Calculated properties

At the HISS level, nitrogen on the oxygen site near the interface of a-SiO$_2$ on a-InGaZnO$_4$ (site with 1 In, 1 Si and 1 Zn neighbors in amorphous SiO$_2$, 0.3 Å away from interface 1) (remark: one site in one model; a metastable level in HSE06; includes a wider rearrangement of the stack; the same calculation in HSE06 missed its lab check) shows a transition level above valence band of amorphous InGaZnO4 (+1/0) of 2.52 eV. At the HISS level, silicon on the gallium site near the interface of a-Al$_2$O$_3$ on a-InGaZnO$_4$ (at a depth of 0.3 Å in amorphous InGaZnO$_4$ from interface 2, 5-fold coordinated by O) (remark: one site in one model; a metastable level in HSE06; involves a charge at which the stack's own anions bond to each other; not converged with the cell's size; an unsure charge correction; the same calculation in HSE06 missed its lab check) shows a transition level above valence band of amorphous InGaZnO4 (+3/+2) of 2.01 eV.